Co3Ni2 (space group R-3m, rhombohedral) / N12 / magnetic moment: 1.2 Bohr magnetons per atom; vs measured: Co0.6Ni0.4 (alloy, Fm-3m): saturation moment per atom 1.33 μB